| Formula | Symmetry | Method | Remark | Result |
|---|---|---|---|---|
| LiSmCu2P2 | P-3m1, no. 164 | HSE06 | - | Seebeck coefficient S_a of the undoped material at 300 K -1 μV K⁻¹; Seebeck coefficient S_a of the undoped material at 600 K 2 μV K⁻¹; Seebeck coefficient S_a of the undoped material at 900 K 6 μV K⁻¹; Seebeck coefficient along c at zero doping and T = 300 K -21 μV K⁻¹; Seebeck coefficient along c at zero doping and T = 600 K -37 μV K⁻¹; Seebeck coefficient along c at zero doping and T = 900 K -45 μV K⁻¹ |
| BaSrCoO4 | P21/m, no. 11 | r2SCAN+U | has imaginary modes; without LO-TO splitting | top zone-centre optical mode 704 cm^-1 |